Task: estimate the r2SCAN result for Cd4SnSiO8 (space group P2/m) (remark: doubtful: the cell and its end members may not have kept one structure).
Answer: E_mix (ref. Cd2SnO4 and Cd2SiO4, both Pbam) 23.92 meV per atom